Calculated properties

[B3LYP-D4/C-PCM] the first transition state in the aqueous cleavage of the Si-N bond of Si(NHSiH3)3-NH2 (a cluster model of silicon nitride) by H2SO4, 3 further explicit waters, etchant at 1 mol/L, its parts already together, associative path; at this point: Si-O forms and H transfer: d(Si–N) for the bond to the leaving group = 1.960 Å, imaginary frequency magnitude = 390 cm⁻¹, bond-forming Si–O distance = 2.047 Å, forming bond–leaving group bond angle = 174 deg
[B3LYP-D4/C-PCM] first intermediate in the aqueous cleavage of the Si-N bond of Si(NHSiH3)(NH2)2-NH2 (a cluster model of silicon nitride) by acid hydrolysis with H3O⁺, 3 further explicit waters, etchant at 1 mol/L, associative path; at this point: adduct: d(Si–N) for the bond to the leaving group = 1.962 Å, internuclear separation R(Si–O) of the new bond = 1.946 Å, entering group–reaction centre–leaving group bond angle = 177 deg
[B3LYP-D4/C-PCM] third intermediate in the aqueous cleavage of the Si-N bond of Si(NH2)2F-NHSiH3 (a cluster model of silicon nitride) by water, 4 further explicit waters, in pure water, associative path; at this point: adduct: d(Si–N) for the bond to the leaving group = 1.734 Å, internuclear separation R(Si–O) of the new bond = 1.694 Å, entering group–reaction centre–leaving group bond angle = 119 deg
[B3LYP-D4/C-PCM] second intermediate species in Si–N bond rupture via HF attack on Si(OH)F2-NHSiH3 (a molecular model of silicon nitride) in water, 3 further explicit waters, etchant at 1 mol/L, associative path; at this point: adduct: d(Si–N) for the bond to the leaving group = 1.973 Å
[B3LYP-D4/C-PCM] first intermediate in the aqueous cleavage of the Si-N bond of Si(NHSiH3)2(NH2)-NH2 (a cluster model of silicon nitride) by HF with H3O⁺, 3 further explicit waters, etchant at 1 mol/L, its parts already together, associative path; at this point: adduct: d(Si–N) for the bond to the leaving group = 1.996 Å, internuclear separation R(Si–F) of the new bond = 1.748 Å, entering group–reaction centre–leaving group bond angle = 178 deg
[B3LYP-D4/C-PCM] TS3 (Si–N hydrolysis assisted by H3PO4, Si nitride model cluster Si(NH2)F2-NHSiH3, aqueous phase), 3 further explicit waters, etchant at 1 mol/L, associative path; at this point: 2 H transfers: d(Si–N) for the bond to the leaving group = 1.830 Å, imaginary frequency magnitude = 488 cm⁻¹
[B3LYP-D4/C-PCM] third intermediate in the aqueous cleavage of the Si-N bond of SiF3-NHSiH3 (a cluster model of silicon nitride) by NH2O⁻, 3 further explicit waters, etchant at 1 mol/L, associative path; at this point: adduct: d(Si–N) for the bond to the leaving group = 1.781 Å
[B3LYP-D4/C-PCM] third transition state of HF2⁻ attack on the silicon nitride model cluster Si(NH2)3-NHSi(OH)3 in aqueous solution (Si–N cleavage pathway), 3 further explicit waters, etchant at 1 mol/L, associative path; at this point: H transfer: d(Si–N) for the bond to the leaving group = 2.079 Å, imaginary frequency magnitude = 654 cm⁻¹
[B3LYP-D4/C-PCM] the sixth transition state in the aqueous cleavage of the Si-N bond of Si(NH2)2F-NHSiH3 (a cluster model of silicon nitride) by water (helped by H2PO4⁻), 3 further explicit waters, etchant at 1 mol/L, associative path; at this point: H transfer: d(Si–N) for the bond to the leaving group = 1.778 Å, imaginary frequency magnitude = 564 cm⁻¹
[B3LYP-D4/C-PCM] second transition state in the aqueous cleavage of the Si-N bond of Si(NH2)2(OH)-NH2 (a cluster model of silicon nitride) by water, 3 further explicit waters, in pure water, associative path; at this point: Si-N breaks: d(Si–N) for the bond to the leaving group = 2.449 Å, imaginary frequency magnitude = 158 cm⁻¹
[B3LYP-D4/C-PCM] the fourth intermediate in the aqueous cleavage of the Si-N bond of Si(NH2)2F-NHSiH3 (a cluster model of silicon nitride) by acid hydrolysis with H3O⁺, 2 further explicit waters, etchant at 1 mol/L, associative path; at this point: adduct: d(Si–N) for the bond to the leaving group = 1.970 Å
[ωB97X-D3(BJ)] the gas-phase reaction WF6 + cyclo[NHSiH2NHSiH2] → W(NHSiH2NHSiH2F)F5, second reactant: a molecular model of a silazane ring of two Si; surface modeled: silicon nitride (remark: a structure keeps a stray imaginary mode): r(Si-N) for the reacting bond of reactant 2 = 1.73 Å, Mayer bond order of the second reactant's reacting silicon–nitrogen bond = 1.05, q_Hirshfeld(Si) at the reaction site in reactant 2 = 0.42 e
[B3LYP-D4/C-PCM] the first transition state in the aqueous cleavage of the Si-N bond of Si(NH2)F2-N(SiH3)2 (a cluster model of silicon nitride) by HF, 3 further explicit waters, etchant at 1 mol/L, associative path; at this point: Si-F forms and 4 H transfers: d(Si–N) for the bond to the leaving group = 1.708 Å, imaginary frequency magnitude = 161 cm⁻¹, bond-forming Si–F distance = 2.371 Å, forming bond–leaving group bond angle = 82 deg
[B3LYP-D4/C-PCM] second transition state in the aqueous cleavage of the Si-N bond of Si(NHSiH3)2(OH)-NHSiH3 (a cluster model of silicon nitride) by HF2⁻ with NH4⁺, 3 further explicit waters, etchant at 1 mol/L, its parts already together, associative path; at this point: Si-N breaks: d(Si–N) for the bond to the leaving group = 2.678 Å, imaginary frequency magnitude = 56 cm⁻¹
[B3LYP-D4/C-PCM] the third transition state in the aqueous cleavage of the Si-N bond of Si(NH2)3-NHBH2 (a cluster model of SiBN) by HF with H3O⁺, 3 further explicit waters, etchant at 1 mol/L, its parts already together, associative path; at this point: 2 H transfers: d(Si–N) for the bond to the leaving group = 1.744 Å, imaginary frequency magnitude = 921 cm⁻¹
[B3LYP-D4/C-PCM] SiF3–NH2 in an aqueous environment, prior to attack on the bond marked by the dash: d(Si–N) for the bond to the leaving group = 1.658 Å
[B3LYP-D4/C-PCM] third intermediate in the aqueous cleavage of the Si-N bond of Si(OH)3-NHSiF3 (a cluster model of silicon nitride) by H3PO4, 3 further explicit waters, etchant at 1 mol/L, associative path; at this point: adduct: d(Si–N) for the bond to the leaving group = 2.027 Å
[B3LYP-D4/C-PCM] first intermediate in the aqueous cleavage of the Si-N bond of SiH(NH2)2-NHSiH3 (a cluster model of hydrogen-rich nitride or polysilazane) by F⁻, 3 further explicit waters, etchant at 1 mol/L, associative path; at this point: adduct: d(Si–N) for the bond to the leaving group = 1.758 Å, internuclear separation R(Si–F) of the new bond = 1.805 Å, entering group–reaction centre–leaving group bond angle = 89 deg
[B3LYP-D4/C-PCM] the third intermediate in the aqueous cleavage of the Si-N bond of Si(OH)3-NHSiH3 (a cluster model of silicon nitride) by F⁻, 3 further explicit waters, etchant at 1 mol/L, associative path; at this point: adduct: d(Si–N) for the bond to the leaving group = 2.085 Å, internuclear separation R(Si–F) of the new bond = 1.727 Å, entering group–reaction centre–leaving group bond angle = 171 deg
[B3LYP-D4/C-PCM] the third intermediate in the aqueous cleavage of the Si-N bond of Si(NH2)2F-NHSiH3 (a cluster model of silicon nitride) by acetic acid, 3 further explicit waters, etchant at 1 mol/L, associative path; at this point: adduct: d(Si–N) for the bond to the leaving group = 1.714 Å, internuclear separation R(Si–O) of the new bond = 1.648 Å, entering group–reaction centre–leaving group bond angle = 128 deg
[B3LYP-D4/C-PCM] second intermediate in the aqueous cleavage of the Si-N bond of Si(OH)3-NHSiF3 (a cluster model of silicon nitride) by HF with H3O⁺, 3 further explicit waters, etchant at 1 mol/L, its parts already together, associative path; at this point: adduct: d(Si–N) for the bond to the leaving group = 1.741 Å, internuclear separation R(Si–F) of the new bond = 1.710 Å, entering group–reaction centre–leaving group bond angle = 90 deg
[B3LYP-D4/C-PCM] the intermediate in the aqueous cleavage of the Si-N bond of Si(CH2SiH3)(OH)2-NHSiH3 (a cluster model of SiCN) by HF with H3O⁺, 3 further explicit waters, etchant at 1 mol/L, its parts already together, associative path; at this point: adduct: d(Si–N) for the bond to the leaving group = 2.041 Å, internuclear separation R(Si–F) of the new bond = 1.705 Å, entering group–reaction centre–leaving group bond angle = 174 deg
[ωB97X-D3(BJ)] transition state of the gas-phase silylation Si(CH3)3(N(CH3)2) + SiH4 → CH3Si(CH3)2SiH3 + HN(CH3)2, singlet PES: breaking Si–N bond length = 1.93 Å, Mayer bond index of the breaking Si···N bond = 0.68, breaking H–Si bond length = 2.36 Å, Mayer bond index of the breaking H···Si bond = 0.18, forming Si-Si bond distance = 2.98 Å, Si-Si Mayer bond order (forming bond) = 0.45
[B3LYP-D4/C-PCM] the fifth intermediate in the aqueous cleavage of the Si-N bond of Si(OSiH3)(NH2)2-NHSiH3 (a cluster model of silicon oxynitride) by acid hydrolysis with H3O⁺, 3 further explicit waters, etchant at 1 mol/L, associative path; at this point: adduct: d(Si–N) for the bond to the leaving group = 1.977 Å